Simulation summary

Crystal; Space group; Case; Method; Remark; Result
wurtzite GaN; -; In_Ga-Beᵢ complex, charge +2, atom: N with 1 Be at 1.63 Å, 3 Ga at 2.02 to 2.03 Å and 1 In at 2.21 Å, 1.6 Å from the defect; PBEsol ΔSCF on r2SCAN geometries; such values missed their lab check; E_B(N 1s) − E_B(N 1s, perfect crystal) 1.20 eV
Ru(0001) with a quarter monolayer of atomic oxygen adsorbed at hcp hollows in a (2×2) arrangement; -; N atom (bonded to O and Co) of intact adsorbed Co(CO)3(NO), adsorbed at a surface density of 0.99 × 10¹⁴ per cm²; PBEsol ΔSCF on r2SCAN+rVV10 geometries; not checked against measurements; N 1s BE shift (adsorbate-free surface WF added, ref. N bound to O and Co in Co(CO)₃(NO) gas) -2.84 eV
w-AlN; -; Ca_Al-V_N complex, charge +2, atom: N with 3 Al at 1.83 to 1.84 Å and 1 Ca at 2.21 Å, 2.2 Å from the defect; r2SCAN ΔSCF; such values missed their lab check; "E_B(N 1s) − E_B(N 1s, perfect crystal) -0.22 eV; initial-state contribution to the N 1s core-level shift relative to the perfect crystal -0.11 eV; final-state contribution to the N 1s core-level shift relative to the perfect crystal -0.11 eV"
(100)-oriented Si₀.₅Ge₀.₅ in the 2×1 dimer reconstruction with one chemisorbed Cl at every dimer atom; -; N atom (bonded to 2 C, and to Ge of the surface) of intact adsorbed pyridine, adsorbed at a surface density of 0.82 × 10¹⁴ per cm²; HSE06 ΔSCF on r2SCAN+rVV10 geometries; "not checked against measurements; one random arrangement of the alloy; a bond of the surface opens; less sure, as electrons probably drifted into a level that the hole pulls down"; nitrogen 1s core-level binding energy shift relative to N with 2 C neighbours in gaseous pyridine 1.79 eV
beta-Si3N4; P63/m; Hf on Si's site next to a vacancy of N, charge +3, on the N site with 3 Si at 1.73 Å, atom: N with 2 Si at 1.72 to 1.73 Å and 1 Hf at 1.98 Å, 2.0 Å from the defect; HSE06 ΔSCF on r2SCAN geometries; such values missed their lab check; "N 1s binding energy shift with respect to the corresponding site in the pristine bulk 0.82 eV; N 1s core-level shift with respect to the site-averaged pristine bulk value 0.92 eV"
B1 MgO; -; N_O-Sc_Mg complex, charge 0, atom: N with 1 Sc at 2.00 Å and 5 Mg at 2.10 Å, part of the defect; r2SCAN ΔSCF; such values missed their lab check; "ΔE_B(N 1s) relative to N_O (q = -1) 1.09 eV; N 1s initial-state CLS vs. N_O (q = -1) 1.28 eV; core-hole screening contribution to the N 1s binding-energy shift with respect to substitutional N_O with charge -1 -0.19 eV"
(101) face of alpha-cristobalite SiO₂ carrying 4.9 hydroxyls per square nanometre as single silanols; -; "N atom (in C6H17HfN2Se; bonded to 2 C and Hf; one of 2 alike) of the adsorbed product of the step O-Hf(NEtMe)3* + H2Se → O-Hf(NEtMe)2(SeH)* + HNEtMe (earlier: Hf(NEtMe)4 binds at O-H and loses NEtMe as HNEtMe), adsorbed at a surface density of 0.61 × 10¹⁴ per cm²"; HSE06 ΔSCF on r2SCAN+rVV10 geometries; "not checked against measurements; the product may have lower forms"; N 1s CLS (reference: N bound to 2 C and 1 Hf in gas-phase TEMAHf) -0.01 eV
Si₃N₄ on (001)-oriented Si; -; "N atom (bonded to 3 Si at 1.68 to 1.72 Å; 3.4 Å from the defect's centre; 3.8 Å into the amorphous Si3N4 from the other interface) at interstitial H (charge +1; 4.2 Å into the amorphous Si3N4 from the interface) in a stack"; PBEsol ΔSCF on HSE06 geometries; "atoms' shifts narrowly missed their lab check; one small model of the interface"; "N 1s chemical shift from the average binding energy in the bulk-like region of the amorphous Si₃N₄ in the absence of the defect 0.29 eV; initial-state part of ΔE_B(N 1s) w.r.t. the mean E_B of interior sites in amorphous Si₃N₄ with the defect absent 0.12 eV; core-hole relaxation contribution to the N 1s chemical shift vs. the defect-free a-Si₃N₄ interior average 0.17 eV"